Simulation summary

Compound; Symmetry; Case; Theory; Remark; Result
ordered Mg0.75Zn0.25O; R-3m, No. 166; ε_[0001] = +1%, uniaxial; PBE; -; strain energy Es 0.838 meV/atom
RuVO4; Cmmm; +1% biaxial strain in the (001) plane; SevenNet-0 (machine-learned potential); doubtful: it relaxed to a cell whose proportions differ from the given one's by over 8%; "strain energy Es 1.290 meV/atom; mean in-plane stress (negative in compression) 1.963 GPa"
SeTeZr; P-6m2, No. 187; ε_[11-20] = -1%, uniaxial; LDA; -; "strain energy Es 0.307 meV/atom; uniaxial tensile stress (negative in compression) -0.337 GPa"
Ga2AlP3; P3m1; +1% uniaxial strain along [0001]; LDA; -; "strain energy Es 0.950 meV/atom; uniaxial tensile stress (negative in compression) 1.574 GPa"
ordered Sn0.125Si0.875C; P3m1, No. 156; ε_[0001] = -3%, uniaxial; MACE-MPA-0+D3(BJ) (machine-learned potential); -; "strain energy Es 16.30 meV/atom; uniaxial tensile stress (negative in compression) -16.20 GPa"
As3Ga2In; I-4m2, No. 119; -0.8% (001) biaxial strain; PBEsol; -; "strain energy Es 1.038 meV/atom; mean in-plane stress (negative in compression) -0.795 GPa"
NbO8Ti3; C2/m, No. 12; -3% biaxial strain in (001), no Poisson relaxation; PET-OMat-S (machine-learned potential); -; "strain energy Es 31.54 meV/atom; mean in-plane stress (negative in compression) -15.22 GPa"
ordered Sn0.125Si0.875; P-43m, No. 215; ε_[110] = +1.5%, uniaxial; PBEsol; -; "strain energy Es 1.991 meV/atom; uniaxial tensile stress (negative in compression) 1.957 GPa"
high quartz (silicon(IV) oxide); -; +2% (0001) biaxial strain; PBEsol; -; "strain energy Es 4.787 meV/atom; mean in-plane stress (negative in compression) 2.821 GPa"
Al2MgO6Sn; P-3m1, No. 164; -3% biaxial strain in (0001), no Poisson relaxation; PBE+D3(BJ); -; "strain energy Es 27.40 meV/atom; mean in-plane stress (negative in compression) -13.40 GPa"
Cu5Mg2; I4/mmm, No. 139; +1.5% (001) biaxial strain; PBE; doubtful; strain energy Es 1.275 meV/atom
Co6Ge3Si3Zr; P-6m2, No. 187; +2% biaxial strain in (0001), no Poisson relaxation; SevenNet-l3i5 (machine-learned potential); -; "strain energy Es 11.79 meV/atom; mean in-plane stress (negative in compression) 7.090 GPa"
R-phase bismuth iron oxide; -; ε_[0001] = +1%, uniaxial; MACE-MPA-0 (machine-learned potential); -; "strain energy Es 0.464 meV/atom; uniaxial tensile stress (negative in compression) 1.152 GPa"
SiP (silicon monophosphide); -; sheet, strained +2% along both in-plane axes; PET-OMat-S (machine-learned potential); -; "strain energy Es 7.502 meV/atom; average in-plane stress (tensile positive) 1.925 N/m"
CrMo7N8; P3m1, No. 156; +1.2% (0001) biaxial strain; PBEsol; -; "strain energy Es 5.019 meV/atom; mean in-plane stress (negative in compression) 6.960 GPa"
CrPtO2; C2/m; +2% biaxial strain in the (010) plane, other dimensions held; CHGNet 0.3.0 (machine-learned potential); doubtful; "strain energy Es 10.07 meV/atom; mean in-plane stress (negative in compression) 7.054 GPa"